Calculated properties

Compound	Space group	Case	Theory	Remark	Result
KNbO3 in its perovskite form	-	(111)-oriented film, biaxial strain +2%, space group Cm (No. 8), pc axes with a ≤ b ≤ c	DFT-LDA	not checked against measurements	lattice constant a 4.000 Å; lattice constant b 4.000 Å; lattice constant c 4.000 Å; volume per formula unit 63.95 Å³; mean bond angle at the anions that join octahedra 171.9 degrees; largest deviation of a cell angle from 90° 1.3 degrees
non-crystalline Ga-Zn oxide of metal composition Ga:Zn = 2:1	-	O atom (bonded to 3 Ga; 3.27 Å from the defect) at an O vacancy holding two H (charge +2; as one H on metal and a hydroxyl; the missing O was bonded to 2 Ga and 2 Zn; nearest metals Ga at 1.9 Å, Zn at 1.9 Å, Ga at 2.4 Å, Zn at 2.5 Å and Zn at 3.3 Å)	LAK on r2SCAN geometries	such values missed their lab check; a learned potential made the glass	quadrupole coupling C_Q of ¹⁷O 4.44 MHz
WCl5_ads + AlH3Cl_ads → WHCl5_ads + AlH2Cl_ads over W(110)	-	-	harmonic transition-state theory on optB88-vdW//rev-vdW-DF2	the same calculation in rev-vdW-DF2 missed its lab check on barriers; a pose with a barely broken bond is lower; the path's real top is probably higher; only an estimate, as no saddle converged	log10 of the backward rate constant in s⁻¹ (300 °C, per site at unit coverages) 13.1
amorphous SiO2 terminated with free OH groups at 1.4 per nm²	-	etch step (*O)2SiF2 + HF(g) + H2O(g) → (*O)SiF3 + *OH + H2O(g) (HF breaking the Si-O back bond, with H2O as the proton's relay; once the site has reacted with 1 HF), attack on the 1.60 Å bond of the Si with pre-reaction bonds to F (1.58, 1.58 Å) and O (1.59, 1.60 Å), in a cell of 1.45 nm²	r2SCAN+rVV10	one patch of a glass that a learned potential made; one site of one small amorphous model; the surface is metastable, as it has a lower form	change in the cell's outward dipole (after the step, with any gaseous product gone, from the surface before the step) 0.10 e Å
surface-fluorinated β-Ga2O3(010), 11.6 F nm⁻²	-	ligand transfer F* + SiCl(CH3)3 → Cl* + SiF(CH3)3, which hands Cl to a top Ga atom (originally bonded to 3 F and 2 O), surface area of 1.37 nm² per cell	r2SCAN+rVV10	the surface is metastable, as it has a lower form	Cl-Ga distance at the transition state (a bond that the reaction forms) 2.21 Å; Si-F distance at the transition state (a bond that the reaction forms) 2.03 Å; Si-Cl distance at the transition state (a bond that the reaction breaks) 2.64 Å; F-Ga distance at the transition state (a bond that the reaction breaks) 3.09 Å; lower bound on the transition state's imaginary frequency 126 cm-1
baddeleyite (zirconium(IV) oxide)	-	H(i)–Mg(Zr) center, charge 0, spin 1/2, about C1 symmetry, nucleus: O with 1 Mg at 2.12 Å and 3 Zr at 2.15 to 2.26 Å, 2.61 Å from the atom with the most spin	HSE06 hybrid DFT	this charge is never the stable one	principal ¹⁷O hyperfine value (smallest in size) 0.10 MHz; principal ¹⁷O hyperfine value (middle in size) 0.34 MHz; principal ¹⁷O hyperfine value (largest in size) -15.4 MHz; core-polarization part of the isotropic ¹⁷O hyperfine coupling 4.17 MHz
hexagonal La2O3	P-3m1	Sn on La's site, charge 0, spin 1/2, about C3v symmetry, nucleus: La with 7 O at 2.40 to 2.74 Å, 5.63 Å from the atom with the most spin, mean of 3 alike	PBEsol on HSE06 geometries	this charge is never the stable one	net spin on the atom (in its Voronoi cell) 0.003 electrons
amorphous In-Ga-Zn oxide (In:Ga:Zn = 5:1:6)	-	Zn atom (bonded to 3 O and 1 H; to 4 O without the defect; 1.76 Å from the defect) at an O vacancy holding two H (charge 0; as two H on metals; the missing O was bonded to 1 In and 2 Zn; nearest metals Zn at 1.9 Å, In at 2.1 Å, Zn at 2.1 Å, Zn at 2.8 Å and Zn at 3.0 Å)	HSE06 on r2SCAN geometries	such values missed their lab check; a learned potential made the glass; includes a lasting rearrangement of the glass	quadrupole coupling C_Q of ⁶⁷Zn -41.7 MHz
RhSi	Pnma	Sb migration by the vacancy mechanism, on Si's site, paired with a vacancy of Si, axes b < a < c	PBEsol on r2SCAN geometries	not checked against measurements	solute-vacancy binding energy (positive if they attract) 0.42 eV
zinc-blende gallium monoarsenide	F-43m, #216	Si(Ga)–Cu(Ga) center, charge -1, atom: Si with 4 As at 2.37 to 2.41 Å, part of the defect	r2SCAN ΔSCF	such values missed their lab check; one k-point can split like atoms by about 0.3 eV; the frozen core may make Si's shifts 10 to 20% too large	core-level Si 2p binding-energy shift (relative to Si on Ga's site at charge +1) -0.61 eV; initial-state part of the Si 2p shift (relative to Si on Ga's site at charge +1) -0.59 eV; final-state (screening) part of the Si 2p shift (relative to Si on Ga's site at charge +1) -0.02 eV
bare wurtzite ZnO(10-10)	-	reaction H2 → H* + H* (dissociative adsorption), in-plane supercell area of 1.34 nm²	transition-state theory on HSE06-D3(BJ)//r2SCAN+rVV10	r2SCAN+rVV10 missed its lab check on barriers	log10 of the rate of crossing the barrier in s⁻¹ (from the gas at 1 Torr, per free site, 100 °C) 3.4; log10 of the rate of crossing the barrier in s⁻¹ (from the gas at 1 Torr, per free site, 200 °C) 3.4; log10 of the rate of crossing the barrier in s⁻¹ (from the gas at 1 Torr, per free site, 300 °C) 3.4; log10 of the rate of crossing the barrier in s⁻¹ (from the gas at 1 Torr, per free site, 400 °C) 3.4; log10 of the rate constant of crossing the barrier in s⁻¹ (from the adsorbed state, 100 °C) 9.8
α-quartz GeO2	P3121	Y on Ge's site, net spin 2 μB at charge +1 and 1 μB at charge 0	DD-r2SCAN	it has rearranged away from the named sites; the same atoms are lower as another defect; the spin is unsure; such values missed their lab check	relaxation energy (charge +1, from the geometry of charge 0) 1.57 eV; relaxation energy (charge 0, from the geometry of charge +1) 1.99 eV
amorphous In-Zn oxide (In:Zn = 5:1)	-	O atom (bonded to 3 In and 1 Zn; to 2 In and 1 Zn without the defect; 3.94 Å from the defect) at interstitial H (charge -1; as H on metal; nearest metals In at 1.9 Å, In at 2.0 Å, In at 2.9 Å, Zn at 3.1 Å and Zn at 3.4 Å)	LAK on r2SCAN geometries	such values missed their lab check; a learned potential made the glass; usually not the lowest form at this charge	quadrupole coupling C_Q of ¹⁷O 1.01 MHz
β-Si3N4(0001) with 6.0 NH2/nm² and 6.0 NH/nm²	-	band of the Si-N stretch of NH2 bonded to Si (3 modes per cell) at the reacting site before the step N-H* + RuCp2 → N-Ru(C5H5)* + CpH, in-plane cell area of 1.5 nm²	rev-vdW-DF2	not checked against measurements	infrared intensity (per cell, field normal to the surface) 62 km/mol
reaction Ni(CH2CHCH2)(Cp)* → Ni(Cp)* + CH2CHCH2* on Si-terminated NiSi2(111) precovered with 2.6 N(CH3)2 per nm²	-	in-plane cell area 1.15 nm²	r2SCAN+rVV10//rev-vdW-DF2	the same calculation in rev-vdW-DF2 missed its lab check on clean surfaces' barriers	activation barrier from the adsorbed reactant 0.44 eV; energy of the transition state relative to the gas-phase reactant -1.01 eV; energy of the transition state less that on the clean surface, both relative to the gas 0.50 eV
isolated Co adatom on Mo(110) with 25% Ru in the top layer	-	-	RPBE	not checked against measurements; functionals disagree on its spin; the added element's arrangement is assumed	hopping diffusion barrier in the easiest direction 0.510 eV
N substituting for O near the a-Al2O3/a-InGaZnO4 interface	-	2.7 Å into the a-Al2O3 from interface 1	HISS	one site in one model; a metastable level in HSE06; includes a wider rearrangement of the stack; the same calculation in HSE06 missed its lab check	transition level above valence band of amorphous InGaZnO4 (+3/+2) 2.02 eV; transition level above valence band of amorphous InGaZnO4 (+2/+1) 2.70 eV; transition level above valence band of amorphous InGaZnO4 (+1/0) 2.39 eV; transition level above valence band of amorphous InGaZnO4 (0/-1) 1.89 eV
non-crystalline SnO2	-	reaction Sn-O + H2O → Sn-OH + H-O of one molecule with one Sn-O bond, for cleavage of one 2.05 Å bond selected for a low transition-state energy, where the attacked Sn has 5 O neighbors and the departing O has 3 Sn neighbors, with angles of 106° and 126° to the bond at that O	rev-vdW-DF2 on r2SCAN+rVV10 geometries	barely checked against measurements; a learned potential made the glass; other bonds change too; probably about 0.2 eV too low, to judge by coupled cluster on molecules; the search is unsure in glasses with a metal; the attacked bond doesn't fully break	transition-state energy (relative to the free gas and the empty glass) -0.32 eV
amorphous multicomponent oxide with In, Ga and Zn cations in a mole ratio of 2:1:2	-	O atom (neighbours Ga at 1.88 Å (which has 4 O), Zn at 1.92 Å (3 O), In at 2.06 Å (4 O); 2.83 Å from the defect) at an O vacancy (charge +2; the missing O was bonded to 2 In and 1 Zn; nearest metals In at 2.2 Å, In at 2.3 Å, Zn at 2.5 Å, Zn at 2.9 Å and Ga at 3.5 Å)	r2SCAN meta-GGA	not checked against measurements; a learned potential made the glass; without the cell's charged background, about 0.2 eV higher per unit of positive charge; with the core hole its sign may differ	initial-state O 1s binding-energy shift (relative to its element's mean in the defect-free film) 0.73 eV; initial-state O 1s binding-energy shift (relative to the same atom without the defect) 1.12 eV
diffusion of the pair of substitutional Mg and a vacancy on Si sites along the (110) twin boundary in MnP-type NiSi	-	-	r2SCAN meta-GGA	not checked against measurements	migration barrier (along [001]) 1.90 eV; migration barrier (along [1-10]) 1.90 eV; migration barrier in the easiest direction minus the bulk's 0.56 eV; migration barrier in the easiest direction minus the bulk's, plus the segregation energy -0.63 eV
near-interfacial C_i defect in an a-HfO2/a-InGaZn4O7 stack	-	1.1 Å into the amorphous InGaZn4O7 from interface 2, bonded to 3 O at charge +4, bonded to 1 In + 2 O at charge 0	TASK	one site in one model; one charge is only metastable; includes a wider rearrangement of the stack; the defect moves or rebonds away from this site; not converged with the cell's size; its depth differs with its charge; the same calculation in HSE06 missed its lab check	transition level above valence band of amorphous InGaZn4O7 (+2/+1) 3.50 eV
hydroxylated (0001) surface of α-Al2O3 with a bridging OH density of 15.3 nm⁻²	-	surface O atom (bonded to H and 2 Al, and to Fe of the adsorbate; donating 2 H bonds to O; 0.1 Å above the adsorbate-free surface's top heavy atom) beside the adsorbed product of the step Fe(CO)5 → Fe(CO)4* + CO, surface coverage 0.73 nm⁻²	r2SCAN on r2SCAN+rVV10 geometries	the product may have lower forms; less sure, as electrons probably drifted into a level that the hole pulls down	Bader charge of O (with the core hole, counting its charge) -0.92 e
O/Ir(111) at θ = 1/4 ML, fcc hollow sites, (2×2)	-	band of the antisymmetric Ru-C stretch of CH bonded to two C and Ru (mixed with the skeletal bend at C bonded to three C and Ru; skeletal bend at CH bonded to two C and Ru; the lower in wavenumber of 2 such; one mode per cell) at the reacting site after the step Ru(EtCp)2 → C14H17Ru* + H* (Ru(EtCp)2 dissociates at a C-H bond of an ethyl's CH3), in-plane cell area of 1.0 nm²	rev-vdW-DF2	not checked against measurements; the product may have lower forms	infrared intensity (per cell, field normal to the surface) 0.2 km/mol
amorphous Al2O3 on amorphous InGa3Zn2O8	-	O atom (bonded to 3 Ga at 1.89 to 2.09 Å and 1 In at 2.41 Å; 2.3 Å from the defect's centre; 6.5 Å into the amorphous InGa3Zn2O8 from the interface) at an O vacancy (charge 0; 6.5 Å into the amorphous InGa3Zn2O8 from the interface) in a stack	r2SCAN ΔSCF on HSE06 geometries	atoms' shifts narrowly missed their lab check; one small model of the interface	core-level O 1s binding-energy shift (relative to the mean line inside the amorphous InGa3Zn2O8 without the defect) 0.30 eV